Computed values

| compound | space group | case | functional | remark | result |
|---|---|---|---|---|---|
| TiCoGe | P-62m | -3.6% uniaxial deformation along [11-20] | DFT (LDA) | - | net magnetic moment 0.00 μB/atom |
| TlIrTe2 | P-3m1 | - | DFT-PBEsol | - | calculated band gap 0.00 eV |
| LiRh2Sn | Fm-3m | - | DFT (r2SCAN) | - | formation energy -0.59 eV/atom |
| TiPt2Se6 | P-3m1 | P = 8 GPa | r2SCAN+rVV10 | - | calculated band gap 0.00 eV |
| Ti4Al3 | I4/mmm | - | DFT-PBEsol | - | lowest optical phonon at the zone centre (negative if imaginary) 68.52 cm⁻¹; resistivity from phonons at 300 K (in the basal plane) 65.26 μΩ cm; resistivity from phonons at 300 K (along c) 80.21 μΩ cm; electron-phonon coupling constant λ 1.049; electrons' mean free path at 300 K 2.126 nm |
| Hf2VW | Fm-3m | on the lattice of Nb2VW | hybrid DFT (HSE06) | - | calculated band gap 0.00 eV |
| LaLuO3 (lanthanum lutetium oxide) | Pmn2_1 | - | r2SCAN+D3(BJ)-ATM | - | formation energy -3.66 eV/atom |
| MnZnGa | P4/nmm | - | hybrid DFT (HSE06) | doubtful | volume 16.9 Å³/atom |
| ordered ZnS0.25Se0.75 | P-43m | P = 4 GPa | AM05 | - | volume 21.1 Å³/atom |
| Ag2InAlTe4 | I-4 | - | DFT-PBEsol | - | formation energy -0.26 eV/atom |
| BeHgMgTe3 | Imm2 | - | MACE-MPA-0 (machine-learned potential) | - | bulk modulus 44 GPa |
| Ni2CuAl | Fmmm | - | hybrid DFT (HSE06) | - | calculated band gap 0.00 eV |